Calculated properties

Within HSEsol, the (010) surface of TlSbO4 (Cmmm) (10.8 Å film) is found to have a calculated smallest direct gap of 1.641 eV.

A neutral Te-on-Se antisite (site 4 of 8) in a sheet of ordered MoSe₁.₆Te₀.₄ (relative to the pure elements, supercell of 30 atoms) was studied in r2SCAN+rVV10 (remark: doubtful: it includes the strain energy of another functional's geometry), where its defect formation energy equals 0.70 eV.